{"formula": "4H-SiC", "case": "Cu replacing Si (Cu_Si), 4H polytype, charge 0, spin 3/2, on the hexagonal site of Si, about C3v symmetry, nucleus: C with 3 Si at 1.86 Å and 1 Cu at 2.02 Å, 2.02 Å from the atom with the most spin", "xc": "PBEsol on HSE06 geometries", "isotropic HFCC for ¹³C [MHz]": 15.0, "dipolar ¹³C hyperfine coupling constant T (A∥ = a_iso + 2T) [MHz]": 8.71, "N↑ − N↓ in the atom's Voronoi cell [electrons]": 0.330}